DFT results

β-Si3N4(0001) with 6.0 NH2 and 6.0 NH per nm², etch step (*N)2SiF2 + H2O(g) → (*N)SiF2(OH) + *NH (H2O breaking the Si-N back bond; once the site has reacted with 1 HF; the site also has a dative bond to *NH2), 1.50 nm² cell by r2SCAN+rVV10 -> TS Bader partial charge on the reacting N atom -2.24 e, TS Bader partial charge on the reacting Si atom 3.28 e, TS Bader partial charge on the reacting O atom -1.37 e, TS Bader partial charge on the reacting H atom 0.57 e